Computed values

With Boltzmann equation in PET-MAD, on a structure that the potential relaxed and DFT didn't, we obtain for AlScO3 (space group R3m, No. 160) (temperature: 300) a mean lattice thermal conductivity at 300 K by the Boltzmann equation in a learned potential of 19.07 W/(m K), a lattice thermal conductivity in its best direction at 300 K by the Boltzmann equation in a learned potential of 19.77 W/(m K), a lattice thermal conductivity in its worst direction at 300 K by the Boltzmann equation in a learned potential of 17.67 W/(m K), a ratio of the best direction's lattice thermal conductivity to the worst's at 300 K by the Boltzmann equation in a learned potential of 1.12, a mean lattice thermal conductivity with one isotope of each element at 300 K by the Boltzmann equation in a learned potential of 19.08 W/(m K) and a mean width of the phonons, as a share of their frequency, at 300 K by the Boltzmann equation in a learned potential of 2.0 %.